First-principles data

When Se_Si at the a-Ti0.50(Si,Ge)0.50/Si0.5Ge0.5 contact (sample 13, plane 4, site 2, neighbours: 2 Ge, 2 Si) is calculated with r²SCAN, the V_doped − V_undoped is 7.63 Å^3, the residual energy E_res after removing the dopant is 0.00056 eV and the magnitude of the volume change remaining once the dopant is removed is 0.16 Å^3.

When Sb migration along Si²⁺–O–Si²⁺ at the Si(001)/SiO2 interface under -5.0% strain (model A, across site 14, Si–O–Si angle 142°) is calculated with HSE06, the formation energy with the atom's chemical potential taken in crystalline Si is 3.07 eV and the migration energy is 0.3 eV.